DFT results

Q: What does rev-vdW-DF2//r2SCAN+rVV10 give for the reaction O-H* + HfI4 → O-HfI3* + HI (first ligand exchange) on α-phase Al$_2$O$_3$(0001) surface after hydroxylation, with an areal density of bridging OH of 15.3 nm⁻² (1.37 nm² cell) (remark: not checked against measurements; a more strongly bound state lies off this path)?
A: The E$_{ads}$ before reaction (negative = bound) is -1.99 eV.

Q: What does r2SCAN+rVV10 give for the reaction O-H* + Sn(NMe2)4 → O-Sn(NMe2)3* + HNMe2 (first ligand exchange) on hydroxylated rutile-SnO$_2$(110) carrying 4.7 terminal OH nm⁻² and 4.7 bridging OH nm⁻² (1.29 nm² cell) (remark: sensitive to the slab's thickness)?
A: The d(H–N) at the TS (bond formed) is 1.65 angstrom, the d(Sn–O) at the TS (bond formed) is 3.50 angstrom, the R(O-H) in the transition-state geometry, bond broken is 1.02 angstrom, the R(Sn-N) in the transition-state geometry, bond broken is 2.08 angstrom and the lower bound on the TS imaginary frequency is 620 cm^-1.